Calculated properties

We ran LAK on r2SCAN geometries on a Ga atom (neighbours O at 1.81, 1.85, 1.87 and 1.87 Å; nearest metal Zn at 2.80 Å; 2.29 Å from the defect) at an O vacancy (charge +2; the missing O was bonded to 2 In, 1 Ga and 1 Zn; nearest metals In at 2.0 Å, Zn at 2.1 Å, Ga at 2.3 Å, In at 2.8 Å and In at 2.8 Å) in a-InGaZnO<sub>4</sub> (cooling rate 3 K/ps) (remark: such values missed their lab check; a learned potential made the glass; includes a lasting rearrangement of the glass) and found that its quadrupole coupling C_Q of ⁷¹Ga is 16.1 MHz and its field-gradient asymmetry η is 0.47.

When a Ga atom (bonded to 6 O; 2.55 Å from the defect) at interstitial H (charge -1; as a hydroxyl; nearest metals Ga at 2.3 Å, Ga at 2.5 Å, Ga at 2.6 Å, Ga at 2.9 Å and Ga at 3.2 Å) in amorphous Ga2O3 is calculated with LAK on r2SCAN geometries (remark: such values missed their lab check; a learned potential made the glass; metals trap two of the electrons, and in HSE06 such forms are almost never as stable as charge +1; includes a lasting rearrangement of the glass), the quadrupole coupling C_Q of ⁷¹Ga is -9.6 MHz.